Calculated properties

Q: What does revTPSS give for NiAs-type AlP (P63/mmc)?
A: The average DOS within approximately ±0.4 eV of the Fermi level is 0.175 states/eV per atom.

Q: What does DFT-PBEsol give for the Nb_Zr defect (15-fold site) in Zr3IrN (Cmcm, orthorhombic) (1 out of 18)?
A: The average DOS within approximately ±0.4 eV of the Fermi level is 0.605 states/eV per atom.

Q: What does DFT (LDA) give for a neutral As-on-Mo antisite (site 1 of 2) in K2Mo3As3 (P-6m2) (32-atom cell)?
A: The average DOS within approximately ±0.4 eV of the Fermi level is 0.521 states/eV per atom.

Task: estimate the DFT-HSE06 result for the Ni_Pt defect in Fe2PtPd (P2/m, monoclinic) (1 out of 8) (remark: doubtful: the cells may be in different spin or electronic states, so their differences needn't come from the stated change).
Answer: average DOS within approximately ±0.4 eV of the Fermi level 0.296 states/eV per atom, spin polarization P close to the Fermi level -39.92 %, net μ_spin per cell 59.24 Bohr magnetons and maximum site-projected spin moment 3.605 Bohr magnetons

Q: What does DFT-r2SCAN give for CoIr5Cu2Al6 (Pm, monoclinic)?
A: The average DOS within approximately ±0.4 eV of the Fermi level is 0.560 states/eV per atom, the spin polarization P close to the Fermi level is -14.35 % and the maximum site-projected spin moment is 1.827 Bohr magnetons.

Q: What does DFT-HSE06 give for the Au_Pd defect (site 1 of 2) in La8PtPd5 (I-4, tetragonal) (1 out of 10)?
A: The average DOS within approximately ±0.4 eV of the Fermi level is 0.797 states/eV per atom.

Task: estimate the DFT-HSE06 result for the P_Si defect (site 1 of 2) in Sn3Ge2Si (Pmm2, orthorhombic) (1 out of 4).
Answer: average DOS within approximately ±0.4 eV of the Fermi level 0.087 states/eV per atom

Q: What does vdW-DF3-opt2 give for the neutral N_i defect in Sc3TiN4 (Cmmm, orthorhombic) (32-site supercell)?
A: The average DOS within approximately ±0.4 eV of the Fermi level is 0.191 states/eV per atom.

Task: estimate the DFT-PBEsol result for Pb substituting for Mg in MgLaYAg (P4mm) (1 in 8).
Answer: average DOS within approximately ±0.4 eV of the Fermi level 0.999 states/eV per atom

Q: What does DFT-r2SCAN give for Na substituting for Mg in Mg2Sc3MnS8 (R-3m) (1 in 4)?
A: The average DOS within approximately ±0.4 eV of the Fermi level is 0.100 states/eV per atom, the spin polarization P close to the Fermi level is 93.63 %, the net μ_spin per cell is 7 Bohr magnetons and the maximum site-projected spin moment is 3.928 Bohr magnetons.

Task: estimate the DFT-r2SCAN result for Ti4SiC2S (P-6m2, hexagonal).
Answer: average DOS within approximately ±0.4 eV of the Fermi level 0.354 states/eV per atom

Q: What does DFT-PBEsol give for the La_Tb defect in TbB6 (terbium hexaboride) (Pm-3m, cubic) (1 out of 4) (remark: doubtful)?
A: The average DOS within approximately ±0.4 eV of the Fermi level is 0.732 states/eV per atom.

Task: estimate the DFT (LDA) result for Ba3HfZr2P6 (C2/m, monoclinic).
Answer: average DOS within approximately ±0.4 eV of the Fermi level 0.236 states/eV per atom

Task: estimate the DFT (LDA) result for the Nb_Si defect in α-iron disilicide (1 out of 16).
Answer: average DOS within approximately ±0.4 eV of the Fermi level 0.494 states/eV per atom

Q: What does DFT-r2SCAN give for SrMgAgAl2 (Imm2, orthorhombic)?
A: The average DOS within approximately ±0.4 eV of the Fermi level is 0.456 states/eV per atom.

Q: What does HISS give for the Mg_Zn defect (11-fold site) in LaPt4Zn6 (P-6m2, hexagonal) (1 out of 18)?
A: The average DOS within approximately ±0.4 eV of the Fermi level is 0.297 states/eV per atom.

Task: estimate the EV93 result for TaFeCo4 (F-43m, cubic).
Answer: average DOS within approximately ±0.4 eV of the Fermi level 1.191 states/eV per atom, spin polarization P close to the Fermi level -59.32 % and maximum site-projected spin moment 2.655 Bohr magnetons

Q: What does SCAN+rVV10 give for the Bi_Si defect (next to 3 Ge, 2 Si and 5 W) in W4Ge3Si5 (Amm2, orthorhombic) (1 out of 15)?
A: The average DOS within approximately ±0.4 eV of the Fermi level is 0.167 states/eV per atom.

Task: estimate the mBEEF result for WMo3N2 (P-4m2, tetragonal).
Answer: average DOS within approximately ±0.4 eV of the Fermi level 0.587 states/eV per atom

Task: estimate the DFT-HSE06 result for the neutral Vac_O defect (site 3 of 3) in SrTiVO5 (C2/c, monoclinic) (32-site supercell).
Answer: average DOS within approximately ±0.4 eV of the Fermi level 0.001 states/eV per atom and net μ_spin per cell 6 Bohr magnetons

Q: What does DFT-HSE06 give for Ag2CuAl2 (Imm2)?
A: The average DOS within approximately ±0.4 eV of the Fermi level is 0.265 states/eV per atom.

Task: estimate the DFT-HSE06 result for the neutral Sn_i defect in Sn4AsTe2S (P2/m, monoclinic) (32-site supercell).
Answer: average DOS within approximately ±0.4 eV of the Fermi level 0.221 states/eV per atom

Task: estimate the DFT-r2SCAN result for Mo2C (dimolybdenum carbide) (I4/mcm, tetragonal).
Answer: average DOS within approximately ±0.4 eV of the Fermi level 0.578 states/eV per atom

Q: What does DFT (LDA) give for Ni12P5 (P-1)?
A: The average DOS within approximately ±0.4 eV of the Fermi level is 0.554 states/eV per atom.